Computed values

[harmonic transition-state theory on RPBE//rev-vdW-DF2] Langmuir–Hinshelwood step Al(CH₃)(a) + H(a) → Al(a) + CH₄(a) on the (101̄5) face of Ru: log10 of the forward rate constant in s⁻¹ (200 °C, per site at unit coverages) = -2.4, log10 of the forward rate constant in s⁻¹ (300 °C, per site at unit coverages) = 0.2, log10 of the forward rate constant in s⁻¹ (400 °C, per site at unit coverages) = 2.1, log10 of the backward rate constant in s⁻¹ (300 °C, per site at unit coverages) = 3.1
[harmonic transition-state theory on optB88-vdW//rev-vdW-DF2] loss of one Br atom from adsorbed Al(CH₃)₃Br to the Mo(110) surface, leaving Al(CH₃)₃* and Br* (remark: the same calculation in rev-vdW-DF2 missed its lab check on barriers; an adsorbate has partly split; a pose with a barely broken bond is lower; the path may rise further; only an estimate, as no saddle converged; further bonds break past the saddle): log10 of the forward rate constant in s⁻¹ (200 °C) = 11.8, log10 of the forward rate constant in s⁻¹ (300 °C) = 11.8, log10 of the forward rate constant in s⁻¹ (400 °C) = 11.9